DFT (PBEsol) run on wurtzite GaN (P63mc), Sb substituting for Ga, 1 in 18 finished: substitution energy = 4.42 eV
CAM-B3LYP run on Zn4S3Se (Pmc21), Ga substituting for Zn (site 2 of 4), 1 in 16 finished: theoretical widest gap near the Fermi level = 2.301 eV, theoretical gap between filled and empty levels = 0.000 eV
MACE-MPA-0 (machine-learned potential) run on HfInAgS₃ (Cmcm), (110) face, 3.5 Å thick layer finished: surface energy = 0.62 J/m2
DFT (PBEsol) run on AlGaZr₄ (P4/mcc), Pb atom occupying a Ga lattice site, 1 out of 4 finished: density of states within about 0.4 eV of the Fermi level = 1.050 states/eV per atom
PET-OMat-S+D3(BJ) (machine-learned potential) run on Cu₂SiS₃ (Imm2) finished: bulk modulus = 92 GPa
DFT (PBEsol) run on Cs2NaYbCl6 (Fm-3m), O substituting for Cl, 1 in 24 finished: lattice constant a = 10.54 Å, change in volume per atom = -1.096 %
MGGAC run on BiSnAg (F-43m), neutral Sn on the Ag site, periodic cell with 24 atoms finished: density of states within about 0.4 eV of the Fermi level = 0.354 states/eV per atom
MS0 run on LaLi₂NaP₂ (P-3m1), (11-20) face, 6.4 Å thick layer finished: ionization potential = 3.83 eV